Calculated properties

According to r2SCAN, the tetragonal Ir4Cu2Ga9 (100) surface (P-4c2, no. 116) has a specific surface energy of 1.4 J/m².
At the r2SCAN level, monoclinic La2CoOsAl4 (P2_1/m, no. 11) shows a shear modulus of 37 GPa and a Young's modulus of elasticity of 97 GPa.